Ir2CoPdSi8 in R-3m by DFT-PBE → density of electronic states g(E) within roughly 0.4 eV on either side of the Fermi level 0.289 states/eV per atom
Pt2Se6Zr in P-3m1, trigonal by DFT-PBEsol → density of electronic states g(E) within roughly 0.2 eV on either side of the Fermi level 0.163 states/eV per atom
AlBiO6Sc2 in Cm, monoclinic by MACE-MPA-0 (machine-learned potential) → lowest Γ-point phonon frequency excluding acoustic modes (imaginary reported as negative) 58.45 1/cm
Nb2O5 in P21/m, -2.4% uniaxial strain along [100] by GLLB-SC → calculated band gap E_g 4.76 eV [experiment: Nb2O5 (phase not stated): band gap 3.4 eV (n-type)]